Computed values

Formula & Space group & System & Functional & ²⁷Al quadrupolar coupling constant [MHz] & Voronoi spin population of the atom [electrons] \\
\hline
aluminum nitride & - & N vacancy, charge 0, spin 1/2, about Cs symmetry, nucleus: Al with 3 N at 1.89 to 1.93 Å, 3.12 Å from the atom with the most spin, mean of 3 alike & DD-PBE0 on HSE06 geometries & 7.22 & 0.153 \\
alpha-Al2O3 & R-3c & Zr on Al's site, charge 0, spin 1/2, about C1 symmetry, nucleus: Al with 6 O at 1.84 to 2.01 Å, 3.5 Å from the atom with the most spin & r2SCAN on HSE06 geometries & -5.83 & 0.005 \\